DFT results

formula & space group & system & method & remark & result & experimental value \\
\hline
L12 LaPd$_3$ & - & - & PBEsol & doubtful: differences from other cells or methods may come from unequal k-meshes, smearings or other settings & bulk modulus B$_0$ 131 GPa & - \\
TiSiO$_4$ (titanium orthosilicate) & Cmmm & - & HSE06 & - & calculated E$_g$^dir 2.674 eV & - \\
FePtPd$_3$Mn$_3$ & Pmm2 & - & r2SCAN & not the ground state & volume 14.7 Å³/atom & - \\
SrRh2SiGe & I4mm & - & TM & - & D(E) averaged from about 0.2 eV below to about 0.2 eV above E$_F$ 0.316 states/eV per atom & - \\
21H-SiC & P3m1 & +2% biaxial strain in the (0001) plane, other dimensions held & PBEsol & - & average electron effective mass 0.46 m_e & unstrained SiC (α, P63mc): electron mass = 0.6 m_e (averaged effective mass) \\
Ca$_2$Au$_4$Zn$_3$Ga & P$\bar{4}$m2 & -3% [110] uniaxial strain & r2SCAN & - & strain averaged over the two transverse directions 1.089 % & - \\
TaCr$_2$AlC$_2$ & P6$_3$/mmc & - & HSE06 & - & calculated E$_g$ 0.00 eV & - \\
Sr$_2$Pt$_6$Sn & C2/m & - & PET-OMat-S (machine-learned potential) & without LO-TO splitting & ω$_{max}$(Γ) 215 1/cm & - \\